Calculated properties

Ru(0001), with a quarter layer of O in hcp hollows (2×2), C atom (bonded to H, 2 C and Ru; one of 7 alike) of intact adsorbed Ru(EtCp)2, coverage 0.99 per nm² | r²SCAN on r²SCAN+rVV10 geometries (remark: the hole is probably overscreened in this small cell) | Bader charge of C (with the core hole, counting its charge) -1.23 e | adsorbate's gain of Bader electrons with the core hole (which overstates the charge transfer) 0.45
gaseous SiS⁻, doublet, anion of: silicon monosulfide | ωB97X-D3(BJ) | Si-S distance 2.013 Å
ligand substitution [Ni(H2PO4)(H2O)5]⁺ + H2PO4⁻ → [Ni(H2PO4)2(H2O)4] + H2O in aqueous solution, ligand, in any protonation state: phosphate | LC-ωPBE-D3(BJ)/SMD//B3LYP-D4 with no outer waters (remark: the same calculation in ωB97M-V/SMD missed its lab check; the method's mean absolute error on like measurements is 8.8 log units) | log10 of the binding constant at 25 °C 6.6
amorphous phase of InGaZnO4 (3 K/ps quench), O atom (neighbours Ga at 1.88 Å (which has 4 O), Ga at 1.90 Å (4 O), In at 2.24 Å (5 O), Zn at 2.45 Å (5 O)), defect-free, quenched sample 1, 1 eV broadening, energy scale calibrated to ZnO's measured peak | LAK with a full core hole on r²SCAN geometries (remark: such values missed their lab check; a learned potential made the glass) | onset of the O K-edge absorption (where the cross-section reaches 0.25 Mb) 532.39 eV | centroid of the O K-edge absorption (over 528 to 548 eV) 538.62 eV | peak energy of the O K-edge absorption (1st of 2 peaks) 533.9 eV | peak energy of the O K-edge absorption (2nd of 2 peaks) 542.6 eV
a-Si3N4 surface at coverages of 4.3 nm⁻² for F and 4.3 nm⁻² for NH, reaction Ru(tmm)(CO)3 → Ru(tmm)(CO)2* + CO (Ru(tmm)(CO)3 = tricarbonyl(trimethylenemethane)ruthenium), 1.16 nm² cell | r²SCAN+rVV10 (remark: not checked against measurements; its edge-sharing tetrahedra may be unusually reactive; one patch of a glass that a learned potential made; the slab has a lower form) | reaction energy (from the separated reactants to the adsorbed products) 0.73 eV | reaction energy (from the separated reactants to the separated products) 0.90 eV | desorption energy of the gaseous product 0.17 eV
cyclo[CH2CH2CH2CH2CH] adsorbed on Al-terminated γ-TiAl(110) | RPBE//rev-vdW-DF2 (remark: the same calculation in rev-vdW-DF2 missed its lab check) | formation energy (against CH4(g) and H2(g)) 5.17 eV
reaction ZrI4* + SiCl3* → ZrI3* + SiCl3I* on Si-terminated ZrSi2(021) (axes c < a < b) | RPBE//rev-vdW-DF2 (remark: this method puts whole depositions too far uphill) | reaction energy (each species adsorbed separately) 0.70 eV
diamond-cubic germanium, point defect Co_Ge, in its lowest form at each charge | HSE06 hybrid DFT | change in formation energy at a hydrostatic volume change of -1.5% (charge -2, Fermi level at the valence band top) 6 meV | change in formation energy at a hydrostatic volume change of +1.5% (charge -2, Fermi level at the valence band top) -10 meV | change in formation energy at -2% biaxial strain in the (001) plane in the most favourable orientation (charge -2, Fermi level at the valence band top) -211 meV | change in formation energy at +2% biaxial strain in the (001) plane in the most favourable orientation (charge -2, Fermi level at the valence band top) -388 meV | change in formation energy at -1% strain under uniaxial stress along [110] in the most favourable orientation (charge -2, Fermi level at the valence band top) -136 meV | change in formation energy at +1% strain under uniaxial stress along [110] in the most favourable orientation (charge -2, Fermi level at the valence band top) -93 meV
neutral Ba atom interacting with a neutral Hg atom in vacuum, lowest electronic state found, the interaction energy over the bare nuclei's repulsion | scalar-relativistic r²SCAN (remark: not checked against measurements) | screening function (0.4 Å apart) 0.0577 | screening function (0.45 Å apart) 0.0456 | screening function (0.5 Å apart) 0.0367 | screening function (0.6 Å apart) 0.0245 | screening function (0.7 Å apart) 0.0166 | screening function (0.8 Å apart) 0.0116
a parallel bilayer of SnSe2 in AbC BcA stacking, sites lettered from the bottom, anions in capitals | HSE06 on r²SCAN+rVV10 geometries (remark: not checked against measurements) | valence band maximum relative to the vacuum above (at 0.29 of the way from Γ to M) -6.503 eV | share of the valence band maximum on layer 1 from the bottom 50 % | share of the valence band maximum on layer 2 from the bottom 50 % | conduction band minimum relative to the vacuum above (at M) -5.291 eV | share of the conduction band minimum on layer 1 from the bottom 50 % | share of the conduction band minimum on layer 2 from the bottom 50 %
bare Co(0001), ordered monolayer of the carboxylic acid C12H24O2 (R-COOH → RCOO* + ½ H2, R = undecyl) | optB88-vdW on rev-vdW-DF2 geometries (remark: not checked against measurements; a small difference, which magnifies errors) | reaction energy per added molecule (on going from 3.81 to 4.76 per nm², negative if favourable) -2.6 eV | reaction energy per added molecule (on going from 4.76 to 5.44 per nm², negative if favourable) -2.0 eV
amorphous In-Ga-Zn-O (In:Ga:Zn = 1:1:4), O atom (bonded to 1 In and 3 Zn; 3.81 Å from the defect) at an O vacancy (charge 0; the missing O was bonded to 4 Zn; nearest metals Zn at 1.7 Å, Zn at 1.9 Å, Zn at 1.9 Å, Zn at 3.0 Å and In at 3.4 Å) | r2SCAN meta-GGA (remark: such values missed their lab check; a learned potential made the glass) | quadrupole coupling C_Q of ¹⁷O -2.91 MHz | field-gradient asymmetry η 0.59
pristine Mo(110), intact adsorbed WF6, coverage 0.89 per nm² | r²SCAN on r²SCAN+rVV10 geometries (remark: partly dissociated, with a bond stretched by over 18%; at best metastable, as a reacted form is lower) | work function with the adsorbate 5.42 eV
gas-phase MoCl5 + SiCl3 abstraction product complex before separation into MoCl4 and SiCl4, triplet | PW6B95-D3(BJ)//ωB97X-D3(BJ) (remark: not checked against measurements) | enthalpy at 298 K relative to the separated reactants -280.3 kJ/mol
diamond cubic elemental silicon (space group No. 227), point defect Sc_i, in its lowest form at each charge | HSE06 hybrid DFT (remark: the spin is unsure; a charge isn't stable at this strain) | change in formation energy at +2% biaxial strain in the (001) plane in the most favourable orientation (charge 0) -161 meV
bare W(110) surface, inhibitor layer of chlorotrimethylsilane (bound by SiMe3Cl → SiC3H9* + Cl*), 1.48 nm² cell | rev-vdW-DF2//r²SCAN+rVV10 (remark: r2SCAN+rVV10 missed its lab check on layers' densities and losses; its electronic state is in doubt) | reaction energy per added molecule (from 0 to 0.7 per nm²) -2.08 eV | reaction energy per added molecule (from 0.7 to 1.3 per nm²) -2.19 eV | reaction energy per added molecule (from 1.3 to 2 per nm²) -2.01 eV | reaction energy per added molecule (from 2 to 2.7 per nm²) -0.28 eV
amorphous HfO2 with 6.7 OH/nm², reaction AcOH → OAc* + H* (by O-H scission; AcOH = acetic acid), 1.19 nm² cell | HSE06-D3(BJ)//r²SCAN+rVV10 (remark: not checked against measurements; one patch of a glass that a learned potential made; other bonds change too) | reaction energy (from the separated reactants to the adsorbed products) -1.44 eV
gaseous BH2(CO), name: carbonyldihydridoboron | ωB97M-V//ωB97X-D3(BJ) | change in the cation's energy on relaxing from the neutral's geometry -0.34 eV | change in the anion's energy on relaxing from the neutral's geometry -0.11 eV
the aqueous reaction HF + SiF(OH)(OSiH3)2 → SiH3(OH) + SiF2(OH)(OSiH3), undissociated molecules at 1 mol/L in pure water, no explicit solvent | ωB97M-V/C-PCM//B3LYP-D4 (remark: checked against only a few measurements) | Gibbs energy of reaction at 25 °C -19.5 kJ/mol
the reaction SiI2OC(CH3)(CHC(CH3)(O))* → acac* + SiI2* on Si-terminated MnP-type RhSi(011) (axes b < a < c), acac: acetylacetonate | r²SCAN+rVV10//rev-vdW-DF2 (remark: the same calculation in rev-vdW-DF2 missed its lab check) | activation barrier from the adsorbed reactant 1.55 eV
clean Si(001)-2×1, with its top layer of Ge, reaction As (second layer) + Ge (top layer) → As (top layer) + Ge (second layer) (direct exchange between the top two layers; the two bonded atoms swap places directly, with no adatom or vacancy to help), 2.36 nm² cell | RPBE//r²SCAN+rVV10 (remark: not checked against measurements; its electronic state is in doubt) | activation barrier 1.25 eV | reverse barrier 1.66 eV
*SiH3OCH(CH2N(CH3)2)(CH3) → *SiH2OCH(CH2N(CH3)2)(CH3) + *H over Cu(111) | harmonic transition-state theory on rev-vdW-DF2 (remark: this method missed its lab check on barriers; it probably has a faster way to split; DFT didn't follow the whole path) | log10 of the forward rate constant in s⁻¹ (200 °C) 11.6 | log10 of the forward rate constant in s⁻¹ (300 °C) 11.6 | log10 of the forward rate constant in s⁻¹ (400 °C) 11.6 | log10 of the backward rate constant in s⁻¹ (300 °C, per site at unit coverages) 7.1 | log10 of the reaction probability per collision from the gas (300 °C) -0.2
AuTe2Cl (space group Cmcm), r2SCAN structure, axes a < c < b | HSE06 hybrid DFT (remark: without dispersion, so weakly bound layers or chains may lie too far apart; its Fermi surface is small, so slight doping could change this greatly) | ballistic conductance per area (across the (001) plane) 0.0129 ×10¹⁵ S/m² | ballistic conductance per area (across the (100) plane) 0.0193 ×10¹⁵ S/m² | ballistic conductance per area (across the (010) plane) 0.00243 ×10¹⁵ S/m² | ballistic conductance per area (across the (110) plane) 0.0184 ×10¹⁵ S/m² | ballistic conductance per area (across the (101) plane) 0.0191 ×10¹⁵ S/m² | ballistic conductance per area (across the (011) plane) 0.0106 ×10¹⁵ S/m²
second transition state in the aqueous cleavage of the Si-O bond of Si(OSiH3)2(CH3)-OSiH3 (a cluster model of a low-k organosilicate) by water (helped by H2SO4), 3 further explicit waters, etchant at 1 mol/L, its parts already together, associative path; at this point: Si-O breaks and H transfer | ωB97M-V/SMD//B3LYP-D4 | Si-O Wiberg bond order (bond to the leaving group) 0.20 | intrinsic atomic orbital charge on the central Si 1.78 e | intrinsic atomic orbital charge on the leaving O -0.86 e
bulk ZnCl2 (space group Pna21), etch reaction ZnCl2(s) + 2 PMe3(g) → ZnCl2(PMe3)2(g) | rev-vdW-DF2//r²SCAN+rVV10 (remark: only r2SCAN+rVV10 has a lab check's verdict) | overall reaction energy per atom removed -0.59 eV
amorphous In-Ga-Zn-O (In:Ga:Zn = 2:1:3), O atom (neighbours Zn at 1.99 Å (which has 4 O), Zn at 2.01 Å (4 O), In at 2.13 Å (6 O), In at 2.24 Å (5 O); 3.48 Å from the defect) at an O vacancy holding one H (charge 0; as H on metal; the missing O was bonded to 2 In, 1 Ga and 1 Zn; nearest metals In at 1.7 Å, In at 1.8 Å, Ga at 2.5 Å, Zn at 2.6 Å and Zn at 3.2 Å) | LAK on r²SCAN geometries (remark: not checked against measurements; a learned potential made the glass; this form is never the stable one in HSE06) | isotropic ¹⁷O hyperfine coupling -28.8 MHz | principal ¹⁷O hyperfine value (smallest in size) -19.6 MHz | principal ¹⁷O hyperfine value (middle in size) -19.8 MHz | principal ¹⁷O hyperfine value (largest in size) -46.9 MHz
amorphous SiOCN with 11 at.% H (Si40O40N18C10H14 model), one CO2 molecule, at one cell's bottleneck, in a ring of 8 Si, 1 C, 2 N and 5 O atoms, centred 2.17 Å from the nearest atom of the undisturbed glass, closest contact C to H 2.35 Å | r²SCAN+rVV10 (remark: not checked against measurements; the glass is a bond-switching model; for the intact gas, which may also react with the glass) | barrier to permeation (highest point of the easiest path through the glass, relative to the free gas) -0.05 eV | barrier to diffusion (highest point of the easiest path through the glass, relative to the lowest site) 0.45 eV | zero-point correction to the barrier to permeation 0.04 eV
In-Zn-O in the amorphous phase (In:Zn at. ratio 5:1), In atom (bonded to 6 O at 2.04 to 2.40 Å), defect-free, quenched sample 2 | r2SCAN meta-GGA (remark: such values missed their lab check, which had only other elements; a learned potential made the glass) | quadrupole coupling C_Q of ¹¹⁵In -286 MHz | field-gradient asymmetry η 0.05
cubic elemental tantalum (space group No. 229), free-standing (110) slab, 1.4 nm thick,, 6 atomic layers, 300 K, current along [1-1-1] | PBEsol + non-self-consistent spin-orbit coupling on rescaled r²SCAN geometries (remark: not checked against measurements) | ballistic conductance per width 23.8 G₀/nm | ballistic conductance per cross-sectional area 1.32 ×10¹⁵ S/m² | ratio to the bulk's ballistic conductance per area 0.729 | ratio to the bulk's conductivity (at the same constant relaxation time) 0.556
tetragonal Ta4N3 (space group No. 139), Ta-vacancy-assisted migration of Ta-site Cu, an ordered alloy, rich limits set by the pure elements or spontaneous vacancies, ignoring other compounds | RPBE on r²SCAN geometries (remark: the same calculation in r2SCAN missed its lab check; diffusion in real samples may be far faster) | activation energy of diffusion with equilibrium vacancies (Ta-rich) 3.85 eV | activation energy of diffusion with equilibrium vacancies (N-rich) 3.76 eV
Al-doped polar orthorhombic Hf0.5Zr0.5O2 (Pca2₁) with Al on 6.25% of cation sites and charge-compensating vacancies on 1.56% of O sites, (001) film at -3% biaxial strain, one quasi-random Hf15Zr15Al2O63 cell | r²SCAN+rVV10 | mean Born effective charge of Al 3.38 e | mean Born effective charge of Hf 5.20 e | mean Born effective charge of Zr 5.30 e | mean Born effective charge of O -2.61 e
aqueous-phase scission of the silicon–oxygen bond in Si(OH)3-OSiH3 (a molecular model for SiO2) by the F⁻ ion, 2 further explicit waters, etchant at 1 mol/L, associative path | r²SCAN-D4/SMD//B3LYP-D4 (remark: this method missed its lab check; the change with temperature is unreliable) | log10 of the Eyring rate per bond in s⁻¹ (80 °C, 1 mol/L of etchant) 6.0